First-principles data

According to evGW0@r2SCAN, Ag2AlGaS4 (I-42m) has a calculated band gap of 2.5 eV.
At the DFT-LDA level, KLiNb2S6 (R3) shows a mean electron mass of 1.03 electron masses.
At the HSE level, Al$_2$SiSe (R$\bar{3}$m) shows an elastic Debye temperature of 401.4 K.
According to r²SCAN, SrAlGe (P-6m2) has a lowest optical phonon at the zone centre (negative if imaginary) of 61.61 cm⁻¹.